DFT results

barium aluminum bismuth oxide Ba2AlBiO6 in Fm-3m by HSE06 hybrid DFT => calculated E_g 1.19 eV
Ti-Nb-Zr-Zn compound TiNbZr4Zn6 in I4/mmm by HSE06 hybrid DFT => calculated E_g 0.00 eV
tin zinc sulfide SnZnS2 in P3m1 by N12-SX => calculated E_g 1.62 eV
Y2ZrP3 in I4/mmm, +1% biaxial strain in the (001) plane, other dimensions held by r2SCAN+SOC => calculated E_g 0.00 eV
magnesium zirconium nitride MgZrN2 in R-3m, biaxial ε_∥ = +1%, (0001) plane by DFT (PBEsol) => calculated E_g 1.05 eV
YAgSSe in Cmm2 by rMS-RPBEl => calculated E_g 1.23 eV
Ta-Ru compound TaRu2 in P-6m2 by DFT-LDA => calculated E_g 0.00 eV
SrZn2Bi2 in P-3m1 by HSE12s => calculated E_g 0.00 eV